First-principles data

We ran GGA-PBEsol on CrMnB8 (chromium manganese boride) in C2/m (+1.5% biaxial strain in the (001) plane) and found that its longest B bond length in the first coordination shell is 2.223 Å and its strain along the (001) plane normal is -0.761 %.
We ran PET-OMAD-S (machine-learned potential) on Sr2HfTiO6 (strontium hafnium titanium oxide) in Fm-3m (-2% biaxial strain in the (001) plane) and found that its average volume per atom is 12.3 Å^3/atom.